| crystal | space group | theory | result |
|---|---|---|---|
| Pd₂AuBi | P4/mmm, tetragonal | HSE06 | calculated band-gap energy (incl. SOC) 0.00 eV |
| LaZn₉In₂ | R3̄m, rhombohedral | r2SCAN | unscreened Drude ħω_p 4.99 eV; minimum unscreened plasma energy over polarizations 3.98 eV; lowest plasmon energy 11.97 eV; localised surface plasmon Q factor (−ε1/ε2) for 633 nm light 0.74; solar absorptance at zero transmittance 23 %; visible light transmittance of a 10 nm film 12 % |
| Mg₄TaPd₁₅ | P4/mmm, tetragonal | r2SCAN | product of resistivity and electron mean free path along the least favourable axis 22.3 ×10⁻¹⁶ Ω m² |
| CaRu4Ge6 | I-42m | r2SCAN | DOS at EF 0.29 per eV per atom |
| FrCrBr₃ | C2/m, monoclinic | r²SCAN+U+rVV10 | calculated bandgap 1.11 eV |
| Sc₂Ni₃Rh | R3̄m, rhombohedral | r2SCAN | ⟨V_Bader⟩(Sc) 10.8 Å³; ⟨V_Bader⟩(Ni) 14.4 Å³; ⟨V_Bader⟩(Rh) 19.7 Å³ |
| K2NpBr2Cl4 | C2/m | r²SCAN+rVV10 | hole effective mass along the b axis 12 m0; hole effective mass mh* at 6° from [100] 14 m0; valence-band hole effective mass at an angle of 6° to the reciprocal axis c* 28 m0 |
| Ag2Cu(SeO3)2 | C2/m | HSE06 | calculated bandgap 2.81 eV |
| PrYbSe₃ | Cmcm, orthorhombic | r²SCAN+rVV10 | CIE L* 55; redness (a*) -1; CIELAB b* -1; colour coordinate C* (CIELAB) 1 |
| AlNb(PO₄)₂(SO₄) | Cc, monoclinic | r²SCAN+SOC | spin splitting of the valence band 0.00 meV; conduction band spin-splitting energy 0.00 meV |
| ErNiAl₄ | Cmcm, orthorhombic | r2SCAN | Vzz(Ni) -1.96 ×10²¹ V/m²; asymmetry parameter of the electric field gradient at Ni 0.98; unsigned quadrupole coupling constant (QCC) of Ni 7.70 MHz; position of the highest-frequency peak in the nickel NQR spectrum 4.42 MHz |
| LaAgOSe | P4/nmm, tetragonal | r2SCAN | energy above the ground-state hull 0.0 meV atom⁻¹; E_coh per atom 5.26 eV/atom; calculated density 7.07 g cm⁻³ |
| C11H10O3 | P21 | r²SCAN+SOC | r2SCAN gap with SOC 2.01 eV |
| Y3RhPd2InSn2 | Amm2 | r2SCAN | optical absorption per unit volume of a small spherical particle in water between 400 and 700 nm 12 μm²/μm³; optical absorption per unit volume of a small spherical particle in water between 700 and 1350 nm 5.6 μm²/μm³ |
| Rb4BaPu3O12 | R-3 | r²SCAN+U | Pu 5f orbital occupancy per atom 4.8; centroid of the occupied Pu 5f PDOS (E_VBM = 0) -2.16 eV; O 2p orbital occupancy per atom 4.6; centroid of the occupied O 2p PDOS (E_VBM = 0) -2.63 eV |
| Ba₂InSn | P2₁/m, monoclinic | r2SCAN | energy above the ground-state hull 17 meV atom⁻¹; E_coh per atom 3.16 eV/atom; calculated density 5.15 g cm⁻³; ΔEf with SOC -0.735 eV/atom |
| KLaTe₄ | P4/nbm, tetragonal | r²SCAN+rVV10 | Vzz(K) -0.27 ×10²¹ V/m²; asymmetry parameter of the electric field gradient at K 0.00; unsigned quadrupole coupling constant (QCC) of K 0.396 MHz; position of the highest-frequency peak in the potassium NQR spectrum 0.198 MHz; Vzz(La) 1.81 ×10²¹ V/m²; asymmetry parameter of the electric field gradient at La 0.00 |
| CrMnNiGa | F4̄3m, cubic | r2SCAN | Cr 3d contribution to N(EF) in states per eV per Cr atom 0.97; Mn 3d contribution to N(EF) in states per eV per Mn atom 0.25; Ni 3d contribution to N(EF) in states per eV per Ni atom 0.84; Ga 4s contribution to N(EF) in states per eV per Ga atom 0.022; Ga 4p contribution to N(EF) in states per eV per Ga atom 0.25 |
| C₈H₂₀Br₂CoO₆ | P1̄, triclinic | r²SCAN+rVV10 | single-crystal elastic constant C24 2.1 GPa; single-crystal elastic constant C25 2.7 GPa; single-crystal elastic constant C26 10.0 GPa; single-crystal elastic constant C34 -1.0 GPa; single-crystal elastic constant C35 -1.5 GPa; single-crystal elastic constant C36 1.4 GPa |
| La₆Si₂C | P2₁/c, monoclinic | r2SCAN | plasma energy 1.13 eV; rms electron group velocity at EF 1.62 ×10⁵ m/s; ρ·λ 68.0 ×10⁻¹⁶ Ω m²; ωp,min 1.02 eV; largest principal value of ωp 1.20 eV; resistivity scaling figure of merit ρλ for the best axis 63.1 ×10⁻¹⁶ Ω m² |
| Rb₂Np₃IrO₁₂ | P1, triclinic | r²SCAN+U | ⟨V_Bader⟩(Rb) 30.7 Å³; ⟨V_Bader⟩(Np) 14.4 Å³; ⟨V_Bader⟩(Ir) 11.8 Å³; ⟨V_Bader⟩(O) 16.1 Å³ |
| SrEu2Ti2O7 | I4/mmm | r2SCAN | ⟨V_Bader⟩(Sr) 15.6 Å³; ⟨V_Bader⟩(Eu) 17.1 Å³; ⟨V_Bader⟩(Ti) 6.7 Å³; ⟨V_Bader⟩(O) 12.8 Å³ |
| YIr2GaB | Cmcm | r2SCAN | nearest-neighbour Ir–B distance 1.90 Å; nearest-neighbour Ir–Ga distance 2.54 Å; nearest-neighbour Y–B distance 2.76 Å |
| SrAu3Ga | I4mm | r2SCAN | density of states at the Fermi energy including spin-orbit interaction 0.42 per eV per atom |